Computed values

Cd₄Te₃Se [#215] by HSE06+SOC => n_i at 600 K 1.4e+14 cm⁻³, n_i at 900 K 1.2e+16 cm⁻³
CaHgSn [P63mc] by r2SCAN+SOC (remark: The undoped crystal's own electrons and holes change the coefficient by 10 μV/K or more up to 10²⁰ per cm³ at 300 K, up to 10²⁰ at 600 K and up to 10²⁰ at 900 K, and the second set's often at heavier doping and lower temperature too. Those values, of which some even have their sign reversed, hang on the overlap, and on giving electrons and holes the same relaxation time. r2SCAN can close a real gap. HSE06 gives these bands no gap) => n_i at 300 K 1.6e+20 cm⁻³, n_i at 600 K 2e+20 cm⁻³, n_i at 900 K 2.6e+20 cm⁻³
monoclinic sodium antimony disulfide [#15] by r2SCAN+SOC => n_i at 600 K 7.8e+14 cm⁻³, n_i at 900 K 6.7e+16 cm⁻³
monoclinic ruthenium tetraphosphide by r2SCAN+SOC (remark: The undoped crystal's own electrons and holes change the coefficient by 10 μV/K or more up to 10¹⁹ per cm³ at 900 K, and the second set's often at heavier doping and lower temperature too. Those values hang on the gap, and on giving electrons and holes the same relaxation time. r2SCAN usually makes a gap too narrow. HSE06 gives these bands a gap of 1.49 eV) => n_i at 600 K 3.1e+16 cm⁻³, n_i at 900 K 1.4e+18 cm⁻³